First-principles data

Within r2SCAN, tetragonal Zr2MnFeRu4 (No. 139) is found to have a net spin moment of 0.96 μB/atom.
tetragonal Cr5S4 (No. 87) was studied in r2SCAN+rVV10 (remark: not the ground state), where its net spin moment equals 2.21 μB/atom.
cubic WIrTiAl (No. 216) (at the lattice parameters of NbIrTiAl) was studied in MS2, where its net spin moment equals 0.38 μB/atom.
trigonal Fe2Ga2S5 (No. 164) (+2.4% strain along the [11-20] axis, no transverse cell relaxation) was studied in r2SCAN+rVV10 (remark: not the ground state), where its net spin moment equals 0.89 μB/atom.
tetragonal Sb2CrO2Te3 (No. 139) (at the lattice parameters of Sb2CrO2Se3) was studied in PBEsol, where its net spin moment equals 0.35 μB/atom.
Within HSE06, triclinic CuV2O6 (No. 2) is found to have a net spin moment of 0.11 μB/atom.
Within r2SCAN+rVV10, trigonal HfRePtSe6 (No. 156) (at the lattice parameters of HfZrPtSe6) is found to have a net spin moment of 0.31 μB/atom.
Within r2SCAN+rVV10, D022 VPd3 (I4/mmm) (+3% shear strain between [100] and [001]) is found to have a net spin moment of 0.31 μB/atom.
cubic Ca2ScRuO6 (No. 225) was studied in rMS-RPBEl (remark: not the ground state), where its net spin moment equals 0.30 μB/atom.
rhombohedral TaIrCoAl (No. 160) (-3% equibiaxial strain in (110)) was studied in LDA, where its net spin moment equals 0.00 μB/atom.
Within LDA, FeRu3 (C2/m) (remark: not the ground state) is found to have a net spin moment of 0.38 μB/atom.
Within HISS, monoclinic ZrMoSe4 (No. 12) is found to have a net spin moment of 0.33 μB/atom.